Simulation summary

We ran r²SCAN on Zn2MnN3 (space group Cmc21) and found that its elastic stiffness C11 is 284 GPa, its elastic stiffness C12 is 118 GPa, its elastic stiffness C13 is 110 GPa, its elastic stiffness C22 is 275 GPa, its elastic stiffness C23 is 121 GPa and its elastic stiffness C33 is 301 GPa.
When NaYb(CO₃)₂ (space group Pmc2₁) is calculated with r²SCAN, the volume is 10.7 Å3/atom.
We ran r²SCAN+U on CoRhF₆ (space group C2) and found that its shortest Rh–F bond length is 1.91 Å and its shortest Co–F bond length is 2.01 Å.
We ran r²SCAN on Ag₆ZnGa (space group P1̄) and found that its orbital-resolved DOS at E_F for Ag 4d (eV⁻¹ per Ag atom) is 0.052, its orbital-resolved DOS at E_F for Zn 3d (eV⁻¹ per Zn atom) is 0.006, its orbital-resolved DOS at E_F for Ga 4s (eV⁻¹ per Ga atom) is 0.10 and its orbital-resolved DOS at E_F for Ga 4p (eV⁻¹ per Ga atom) is 0.65.
We ran r²SCAN on HfPdAgIn (space group F-43m) and found that its R(450 nm) is 37 %, its R(550 nm) is 39 %, its R(633 nm) is 52 % and its R(650 nm) is 54 %.
We ran r²SCAN on Cs3(AsF6)F (space group P4/mbm) and found that its ΔH_f is -2.66 eV atom⁻¹.
We ran r²SCAN+rVV10 on Mg₄In₃Bi₄ (space group Immm) and found that its interband ε_2 at 3 eV is 20 and its interband ε_2 at 5 eV is 4.3.
We ran r²SCAN on Ag3Bi3AlS8 (space group R-3m) and found that its calculated band gap with SOC is 0.00 eV.